DFT results

HSE06 on r²SCAN geometries predicts that a Ga atom (bonded to 4 O; 3.60 Å from the defect) at an O vacancy holding one H (charge -1; as H on metal; the missing O was bonded to 2 Ga and 1 Zn; nearest metals Zn at 1.4 Å, Ga at 1.4 Å, Ga at 2.0 Å, Zn at 3.4 Å and Zn at 3.7 Å) in a-InGaZnO₄ cooled at a rate of 3 × 10¹² K/s (remark: such values missed their lab check; a learned potential made the glass; it may ionize in a larger cell; metals trap two of the electrons, and in HSE06 such forms are almost never as stable as charge +1) has a quadrupole interaction constant C_Q of the ⁷¹Ga nucleus of 31.2 MHz.